Simulation summary

Cs3LiI4 (Cmcm, no. 63)
functional: r2SCAN+rVV10
d_NN(Li–I): 2.82 Å
d_NN(Cs–I): 3.77 Å

TlMnRuO6 (P312)
functional: DFT (r2SCAN)
d_NN(Mn–O): 1.89 Å
d_NN(Ru–O): 1.94 Å
d_NN(Tl–O): 2.28 Å

germanium selenide (Pmmn, no. 59)
functional: DFT (r2SCAN)
d_NN(Ge–Se): 2.59 Å

Mg2Pt2ZnSi (Ibam, no. 72)
functional: DFT (r2SCAN)
d_NN(Pt–Si): 2.37 Å
Zn–Zn nearest-neighbor distance: 2.62 Å
d_NN(Mg–Pt): 2.80 Å